Computed values

GdNiGe (space group Pnma) by r2SCAN meta-GGA → net magnetic moment 0.00 μB per atom
CaSc₄ (space group I4/mmm) by r2SCAN meta-GGA → net magnetic moment 0.00 μB per atom
Cs₂KZrCl₆ (space group Fm-3m) by r2SCAN+rVV10 → net magnetic moment 0.10 μB per atom
K₂MoI₂Cl₄ (space group C2/m) by r2SCAN+U+rVV10 → net magnetic moment 0.00 μB per atom
Cs₃Mg₂PuCl₉ (space group P-3m1) by r2SCAN+rVV10 → net magnetic moment 0.40 μB per atom
CaNpCl₆ (space group R-3) by r2SCAN+rVV10 → net magnetic moment 0.38 μB per atom
CuCrHfS4 (space group Cm) by r2SCAN meta-GGA → net magnetic moment 0.00 μB per atom
C₂₂H₂₄N₄NiO₈ (space group P-1) by r2SCAN+rVV10 → net magnetic moment 0.03 μB per atom
manganese difluoride (space group Pa-3) by r2SCAN+U → net magnetic moment 0.00 μB per atom
Th3P4-type U₃Sb₄ by r2SCAN+rVV10 → net magnetic moment 0.34 μB per atom [measured: saturation moment per atom = 0.686 μB (Th3P4 type)]
CeAuAl (space group Pnma) by r2SCAN meta-GGA → net magnetic moment 0.40 μB per atom
TlCuGaF₆ (space group C2) by r2SCAN+U → net magnetic moment 0.11 μB per atom
Sc4GeSiN (space group Cmcm) by r2SCAN meta-GGA → net magnetic moment 0.10 μB per atom
TiI₂Cl (space group Amm2) by r2SCAN+U+rVV10 → net magnetic moment 0.00 μB per atom
LiPu₂S₃ (space group Immm) by r2SCAN meta-GGA → net magnetic moment 1.83 μB per atom
PdGaCrO₆ (space group P4₂nm) by r2SCAN meta-GGA → net magnetic moment 0.00 μB per atom